[HSE06 ΔSCF on r²SCAN+rVV10 geometries] pristine (0001) facet of β-phase Si3N4, surface N atom (bonded to 2 Si, and to Hf of the adsorbate; 0.4 Å below the adsorbate-free surface's top heavy atom; one of 3 alike) beside the adsorbed product of the step HfCl3* → HfCl2* + Cl* (earlier: HfCl4 dissociates at its bond to Cl), surface concentration Γ = 0.67 nm⁻² (remark: its lab check passed, but had no case like this; the surface is metastable, as it has a lower form; the product may have lower forms): core-level N 1s binding energy (from the vacuum level of the adsorbate-free surface, calibrated to one measured line) = 401.89 eV, core-level N 1s binding-energy shift (relative to the substrate's own line) = -0.76 eV
[DFT (r2SCAN)] a-In–Ga–Zn–O with cation ratio In:Ga:Zn = 5:1:3, O atom (of a hydroxyl; neighbours Zn at 2.04 Å (which has 4 O), In at 2.17 Å (5 O), In at 2.25 Å (6 O); H at 1.006 Å; 1.01 Å from the defect) at interstitial H (charge -1; as a hydroxyl; nearest metals Zn at 2.7 Å, In at 2.8 Å, In at 2.8 Å, In at 2.8 Å and Zn at 2.9 Å) (remark: not checked against measurements; a learned potential made the glass; it may ionize in a larger cell; metals trap two of the electrons, and in HSE06 such forms are almost never as stable as charge +1; includes a lasting rearrangement of the glass; without the cell's charged background, about 0.2 eV higher per unit of positive charge; with the core hole its sign may differ): initial-state O 1s binding-energy shift (relative to its element's mean in the defect-free film) = 0.59 eV, initial-state O 1s binding-energy shift (relative to the same atom without the defect) = 0.96 eV
[ωB97X-D3(BJ)] gaseous IrCl3(NH2), name: amidotrichloroiridium: highest Hirshfeld spin population on one Cl atom = 0.16, Hirshfeld spin population on the amido ligand = -0.07
[DFT (r2SCAN)] B-doped wurtzite Al0.67Sc0.33N with B on 2.08% of cation sites, stress-free, Al31Sc16BN48 SQS supercell, one configuration: static permittivity perpendicular to c (at fixed strain) = 9.59, static permittivity along c (at fixed strain) = 13.73
[LAK on r²SCAN geometries] amorphous InGaZnO4, O atom (bonded to 2 In, 1 Ga and 1 Zn; 3.47 Å from the defect) at interstitial H (charge +1; as a hydroxyl; nearest metals Zn at 2.2 Å, Ga at 2.3 Å, In at 2.4 Å, In at 2.6 Å and Zn at 2.7 Å) (remark: such values missed their lab check; a learned potential made the glass): quadrupole coupling C_Q of ¹⁷O = -1.63 MHz
[LAK on r²SCAN geometries] InGaZnO4 (space group R3m) with 4% Hf substitution on the Ga sublattice (4.9×10²⁰ cm⁻³), ordered uncharged dopants in a crystal with separate gallium and zinc layers, r2SCAN-optimized lattice of the undoped material, spin-orbit effects ignored (remark: the same calculation in HSE06 missed its lab check): calculated change in the band gap on doping (between the host-like band edges) = 0.032 eV
[DFT (r2SCAN)] Rh in Fm-3m, P trapped at a vacancy, vacancies in equilibrium, under 1 bar each of PH3 and H2, if no compound forms (remark: not checked against measurements; it has a very soft mode at the vacancy, so its vibrations are rough; beyond the dilute limit, so only a formal value): log10 of the solubility in P atoms per host atom (100 °C) = 8.4, log10 of the solubility in P atoms per host atom (400 °C) = 6.0, log10 of the solubility in P atoms per host atom (800 °C) = 5.1
[DFT (r2SCAN)] Cl substituting for Al at the Σ5 (210)[001] symmetric tilt grain boundary in NiAl with the CsCl structure, solute swapped for an Al atom 1.9 Å from the plane of the boundary, one per 0.73 nm² of boundary area (remark: not checked against measurements): segregation energy from a substitutional site in bulk NiAl (negative if bound) = -1.13 eV
[HSE06 on r²SCAN geometries] titanium silicon carbide (Ti3SiC2) in P63/mmc, diffusion of interstitial Cu (remark: not checked against measurements; a hybrid on so coarse a k-mesh is unreliable in a metal): migration barrier (within the (001) plane) = 0.36 eV
[transition-state theory on r²SCAN+rVV10] bare (100) face of TiN, MoOF4 adsorbed, lateral cell area: 1.16 nm² (remark: not checked against measurements): Arrhenius activation energy of molecular desorption (250 °C) = 5.18 eV, log10 of the prefactor of molecular desorption in s⁻¹ (250 °C) = 18.0, log10 of the rate constant of molecular desorption in s⁻¹ (150 °C) = -43.7, log10 of the rate constant of molecular desorption in s⁻¹ (250 °C) = -31.9, log10 of the rate constant of molecular desorption in s⁻¹ (350 °C) = -23.9, log10 of the rate constant of molecular desorption in s⁻¹ (450 °C) = -18.1
[DFT (r2SCAN)] Li-Sc co-doped wurtzite ZnO with 8.33% Li and 8.33% Sc on the cation sites, stress-free, Zn40Li4Sc4O48 SQS supercell, one configuration (remark: not checked against measurements): static permittivity perpendicular to c (at fixed strain) = 8.75, static permittivity along c (at fixed strain) = 11.13
[r²SCAN-D4//ωB97X-D3(BJ)] the gas-phase dissociative electron attachment e⁻ + GaClI → GaCl⁻ + I (remark: not checked against measurements): thermochemical threshold energy at 0 K = 0.80 eV
[DFT (r2SCAN)] polar orthorhombic (Pca21) Hf0.5Zr0.5O2 with Y on 6.25% of the cation sites and compensating vacancies on 1.56% of the O sites, (111) film at +1% biaxial strain, one quasi-random Hf15Zr15Y2O63 cell, uniform polarization reversal with the polar and spacer layers swapping roles (remark: the same calculation in r2SCAN+rVV10 missed its lab check; real films switch at far lower fields): intrinsic coercive field from the path's steepest slope (forward) = 9.3 MV/cm, intrinsic coercive field from the path's steepest slope (backward) = 7.4 MV/cm
[RPBE on rescaled rev-vdW-DF2 geometries] Br in place of one Ti atom 4.5 Å below the Ti(0001) surface (remark: the same calculation in rev-vdW-DF2 missed its lab check on pure metals; magnetic, but relaxed without spin): substitution energy (Br taken from gaseous HBr minus ½ H2, Ti returned to solid Ti) = 1.45 eV
[scalar-relativistic r²SCAN] Ge + Ag system (two neutral atoms in free space), lowest electronic state found, unrestricted calculation: net number of unpaired spins (1.3 Å apart) = 3, net number of unpaired spins (1.4 Å apart) = 3, net number of unpaired spins (1.5 Å apart) = 3, net number of unpaired spins (1.6 Å apart) = 1, net number of unpaired spins (1.8 Å apart) = 1, net number of unpaired spins (2 Å apart) = 1
[DFT (r2SCAN)] a-In–Ga–Zn–O with cation ratio In:Ga:Zn = 10:1:1, In atom (bonded to 5 O; to 6 O without the defect; 2.31 Å from the defect) at an O vacancy (charge +2; the missing O was bonded to 2 In, 1 Ga and 1 Zn; nearest metals Zn at 1.9 Å, In at 2.3 Å, In at 2.5 Å, Ga at 2.5 Å and Ga at 3.6 Å) (remark: not checked against measurements; a learned potential made the glass; without the cell's charged background, about 0.2 eV higher per unit of positive charge; with the core hole its sign may differ): initial-state In 1s binding-energy shift (relative to its element's mean in the defect-free film) = 0.74 eV, initial-state In 1s binding-energy shift (relative to the same atom without the defect) = 0.56 eV
[r²SCAN+rVV10] vacuum-separated HfO2 (011) slab containing 4 cation planes and constructed from the non-centrosymmetric orthorhombic structure (space group Pca2_1), c as the polar axis, unpassivated (remark: not checked against measurements): energy of the crystal that it was cut from relative to the bulk monoclinic (P21/c) phase = 44.8 meV per cation
[r²SCAN with semicore states] a-In–Ga–Zn–O with cation ratio In:Ga:Zn = 1:1:2, 36 Zn atoms, non-defective cell, melt-quench realization 6 (remark: such values missed their lab check; a learned potential made the glass): mean size of the quadrupole coupling C_Q of ⁶⁷Zn (over all) = 22.3 MHz, mean size of the quadrupole coupling C_Q of ⁶⁷Zn (over the 29 bonded to 4 O) = 22.8 MHz, mean size of the quadrupole coupling C_Q of ⁶⁷Zn (over the 7 bonded to 5 O) = 20.1 MHz
[optB88-vdW//r²SCAN+rVV10] model SiOCH: methylated a-SiO2, 2.8 Si-CH3 nm⁻², 1.4 OH nm⁻², reaction OH* + MeSH → SMe* + H2O (MeSH = methanethiol), lateral cell area: 1.45 nm² (remark: not checked against measurements; one patch of a glass that a learned potential made; the slab may have a lower form): reaction energy (from the separated reactants to the adsorbed products) = 0.01 eV, reaction energy (from the separated reactants to the separated products) = 0.36 eV, desorption energy of the gaseous product = 0.34 eV
[LAK] Nb2CAs MAX phase in P63/mmc, after r2SCAN structural relaxation: mean Fermi velocity = 6.81 ×10⁵ m/s
[RPBE//rev-vdW-DF2] cyclo[CH(O)CH2CH2CHCHCH] adsorbed on Ru(10-15) (remark: the same calculation in rev-vdW-DF2 missed its lab check): formation energy (against H2O(g), CH4(g) and H2(g)) = 6.77 eV
[r²SCAN+rVV10] monolayer WSe2 with an adsorbed Pd_5 cluster, putative global minimum, unreacted with the surface (remark: this method missed its lab check): binding energy per atom against isolated adatoms (positive if bound) = 0.43 eV, energy to detach one atom as an isolated adatom = 0.78 eV, binding energy per atom against free atoms (positive if bound) = 2.68 eV, energy to split into adsorbed clusters of 3 and 2 atoms = 1.33 eV
[ωB97M-V//ωB97X-D3(BJ)] the gas-phase dissociation Hf(OEt)4⁻ → Hf(OEt)3⁻ + OEt (remark: not checked against measurements; a structure keeps a stray imaginary mode; the ion is at best metastable): dissociation energy at 0 K = 4.01 eV
[r²SCAN+rVV10] Ti(OiPr)4 adsorbed on a free sheet of graphene, coverage 0.68 per nm², intact (remark: not checked against measurements): adsorption energy (negative if bound) = -0.91 eV